Simulation summary

cubic TiPdZn$_{2}$ [F-43m, no. 216]
functional: r2SCAN
mean atomic volume: 14.5 Å3/atom

orthorhombic SnW$_{2}$MoS$_{8}$ [Pmm2, no. 25], Ta$_{\mathrm{W}}$ (site 1 of 2), 1/4 substitution
functional: TM
remark: doubtful: it includes the strain energy of another functional's geometry
energy of substitution: -1.08 eV

tetragonal Cr$_{5}$B$_{2}$Ge [I4/mcm, no. 140], V$_{\mathrm{B}}^{×}$, 32 atoms per supercell
functional: PBEsol
D(E) averaged from about 0.4 eV below to about 0.4 eV above E$_{F}$: 1.017 states/eV per atom

tetragonal IrCo (001) [I4$_{1}$/amd, no. 141], d$_{slab}$ = 7.4 Å
functional: rVV10
remark: doubtful: it includes the strain energy of another functional's geometry
γ$_{surf}$: 3.08 J/m²

monoclinic Ta$_{10}$W (001) [C2/m, no. 12], d$_{slab}$ = 6.2 Å
functional: LDA
D(E) averaged from about 0.2 eV below to about 0.2 eV above E$_{F}$: 1.105 states/eV per atom

triclinic Ti$_{4}$Ir$_{3}$ [P-1, no. 2], V$_{\mathrm{Ir}}^{×}$ (site 2 of 3), supercell size: 28 atoms, chemical potential limit: Ti-rich
functional: PET-OMat-S (machine-learned potential)
formation enthalpy: 0.50 eV

rhombohedral KP3Zn4 [R-3m], Ga-on-Zn substitution (4-fold site), 1/16 substitution
functional: PBEsol
energy of substitution: 0.39 eV

Y5SbBi4 [Immm]
functional: SevenNet-l3i5 (machine-learned potential)
mean atomic volume: 31.5 Å3/atom

tetragonal ScPd$_{5}$Si [P4/mmm, no. 123], V$_{\mathrm{Pd}}^{×}$ (12-fold site), 28-atom cell, chemical potentials of the pure elements
functional: N12
remark: doubtful: it includes the strain energy of another functional's geometry
formation enthalpy: 2.34 eV

cubic Mg$_{6}$AlO$_{8}$ [Fm-3m, no. 225], V$_{\mathrm{O}}^{×}$ (6-fold site), 60-atom cell, chemical potentials of the pure elements
functional: PBEsol
formation enthalpy: 1.97 eV

cubic WRu$_{12}$ [Im-3, no. 204]
functional: PBEsol
ν$_{H}$: 0.374
longitudinal wave velocity of the polycrystalline aggregate: 5.820 km s⁻¹
polycrystalline transverse sound velocity: 2.610 km s⁻¹
elastic Debye temperature θ$_{D}$: 363.6 K

rhombohedral V$_{3}$N$_{2}$ (0001) [R-3c, no. 167], d$_{slab}$ = 9.4 Å
functional: LDA
D(E) averaged from about 0.2 eV below to about 0.2 eV above E$_{F}$: 0.859 states/eV per atom

rhombohedral HfTa$_{2}$Nb$_{2}$ (10-11) [R-3m, no. 166], d$_{slab}$ = 11.7 Å
functional: r2SCAN
theoretical band gap: 0.00 eV

La5PbSiO12 [C2]
functional: HSE12
D(E) averaged from about 0.4 eV below to about 0.4 eV above E$_{F}$: 0.262 states/eV per atom

orthorhombic Ba$_{3}$Pd$_{3}$Ga$_{2}$SiGe$_{6}$ [Fmm2, no. 42]
functional: PET-OMAD-S (machine-learned potential)
polycrystalline transverse sound velocity: 2.243 km s⁻¹
elastic Debye temperature θ$_{D}$: 269.7 K

tetragonal Pb$_{5}$Se$_{2}$Te$_{3}$ [I4/mmm, no. 139]
functional: N12
remark: doubtful: it includes the strain energy of another functional's geometry
formation energy per atom: -0.36 eV per atom

monoclinic Cd$_{2}$SeTe [Pm, no. 6], V$_{\mathrm{Te}}^{×}$ (site 1 of 3), 24 atoms per supercell
functional: HSE12
theoretical largest energy gap near the Fermi level: 1.768 eV
theoretical gap between the highest occupied and lowest unoccupied levels: 1.768 eV

rhombohedral Be$_{2}$Zn$_{3}$Se$_{5}$ (11-20) [R3m, no. 160], d$_{slab}$ = 5.8 Å
functional: vdW-DF2
remark: doubtful: it includes the strain energy of another functional's geometry
γ$_{surf}$: 0.35 J/m²

Mo2CuAl3 [P63/mmc]
functional: PBEsol+DMFT
maximum dynamically screened moment of a d shell in the paramagnetic state: 0.156 μB
maximum equal-time d-shell moment: 1.796 μB
mass enhancement factor: 1.147

tetragonal MgYAu$_{2}$ [P4/mmm, no. 123]
functional: HSE06
bulk modulus B$_{0}$: 81 GPa

monoclinic BaHBrCl [Pm, no. 6]
functional: PET-MAD-S 1.6 (machine-learned potential)
polycrystalline shear modulus in the Voigt-Reuss-Hill approximation: 7.81 GPa
VRH-averaged elastic modulus E: 21.52 GPa
highest phonon frequency at q = 0 for the cell used in the calculation: 4429 1/cm
BaHBr$_{2}$–BaHCl$_{2}$ mixing energy (P2/m endmembers as reference): 12.02 meV per atom
ν$_{H}$: 0.377
longitudinal wave velocity of the polycrystalline aggregate: 3.189 km s⁻¹

rhombohedral CdSn$_{2}$As$_{2}$ (11-20) [R-3m, no. 166], d$_{slab}$ = 4.0 Å
functional: r2SCAN
D(E) averaged from about 0.2 eV below to about 0.2 eV above E$_{F}$: 0.419 states/eV per atom

hexagonal Zr$_{5}$Pb$_{3}$O [P6$_{3}$/mcm, no. 193]
functional: WC
D(E) averaged from about 0.4 eV below to about 0.4 eV above E$_{F}$: 0.563 states/eV per atom

rhombohedral Sb$_{2}$ScAlO$_{6}$ [R3m, no. 160]
functional: HSE06
mass density: 5.241 g cm⁻³
average nearest-neighbor distance: 1.955 Å
cell length a: 5.605 Å
unit-cell edge length c: 14.37 Å
average distance d$_{avg}$ from Al to the 6 nearest atoms: 1.953 Å
average distance d$_{avg}$ from Sc to the 6 nearest atoms: 2.126 Å

triclinic In$_{7}$P$_{4}$Sb$_{3}$ [P1, no. 1], V$_{\mathrm{P}}^{×}$ (site 4 of 4), 28 atoms per supercell
functional: r2SCAN
average nearest-neighbor outward relaxation at the defect site: -0.180 Å
maximum displacement of a host atom from its unrelaxed position: 0.596 Å

HfZrMoSi2 [Cmmm]
functional: r2SCAN
bulk modulus B$_{0}$: 177 GPa

tetragonal Pt$_{4}$NiAg (110) [P4/mmm, no. 123], d$_{slab}$ = 3.9 Å
functional: EAM (force field)
γ$_{surf}$: 2.26 J/m²

hexagonal MoSi$_{2}$C$_{3}$ [P6$_{3}$mc, no. 186], Cu$_{\mathrm{i}}^{×}$, 48 atoms per supercell
functional: PBEsol
D(E) averaged from about 0.4 eV below to about 0.4 eV above E$_{F}$: 0.335 states/eV per atom

trigonal Fe$_{7}$Co$_{2}$ [P-3m1, no. 164]
functional: r²SCAN+rVV10
formation energy per atom: -0.12 eV per atom

tetragonal Pt$_{3}$Cu [P4/mmm, no. 123]
functional: HSE06
remark: doubtful: it includes the strain energy of another functional's geometry
formation energy per atom: -0.09 eV per atom

CoPdSi [P4/nmm], Ge substituting for Si, 1 in 8
functional: r²SCAN+rVV10
D(E) averaged from about 0.4 eV below to about 0.4 eV above E$_{F}$: 0.810 states/eV per atom

monoclinic MgHgO$_{2}$ (001) [C2/c, no. 15], d$_{slab}$ = 10.7 Å
functional: PBEsol
ionization potential (IP): 5.89 eV